| formula | symmetry | functional | wavelength at the reflectance minimum [nm] | reflectivity at the dip [%] |
|---|---|---|---|---|
| HfCu$_{6}$Al$_{6}$ | Immm | r2SCAN | 410 | 53 |
| CaIrP | Pmc2$_{1}$ | r2SCAN | 580 | 37 |
| MgAgAu$_{4}$Zn$_{2}$ | R$\bar{3}$m | r2SCAN | 560 | 69 |
| MgHfCoIr | F$\bar{4}$3m | r2SCAN | 400 | 38 |
| LaPdGaN | P4/nmm | r2SCAN | 470 | 26 |
| Pt$_{2}$Ga$_{3}$ | P$\bar{3}$m1 | r2SCAN | 670 | 47 |
| Cu3TiTe2Se2 | Cmm2 | r2SCAN | 420 | 28 |
| HfNb$_{3}$Sn$_{2}$C$_{2}$ | P3m1 | r2SCAN | 510 | 44 |
| Sc$_{2}$ON | C2/c | r2SCAN | 430 | 2 |
| Ti2V2Mo3 | R-3m | r2SCAN | 390 | 53 |
| Y$_{6}$CTe$_{5}$ | C2/m | r2SCAN+rVV10 | 580 | 19 |
| Ba3CaNi | Pm-3m | r2SCAN | 470 | 52 |
| BaPt3Ga5 | Cmcm | r2SCAN | 400 | 42 |
| Mg$_{2}$Rh$_{4}$Zn$_{2}$B | I4/mmm | r2SCAN | 510 | 44 |
| LiLaMg11 | C2/m | r2SCAN | 520 | 70 |
| Ag$_{5}$AsS$_{5}$ | C2/m | r2SCAN | 620 | 29 |
| cubic PbMnO$_{3}$ | - | r2SCAN+U | 680 | 12 |
| MgAl$_{4}$ | Immm | r2SCAN | 740 | 82 |
| Ti$_{3}$C$_{2}$ | C2/m | r2SCAN | 410 | 39 |
| ScAg2Zn10 | Fmmm | r2SCAN | 580 | 56 |
| CsGa$_{2}$Bi$_{2}$ | I4/mmm | r2SCAN+rVV10 | 420 | 40 |
| AlB$_{2}$ | P6/mmm | r2SCAN | 390 | 28 |
| Cu$_{2}$FeAl | P4/mmm | r2SCAN | 550 | 60 |
| La5Ag | P4/mmm | r2SCAN | 600 | 61 |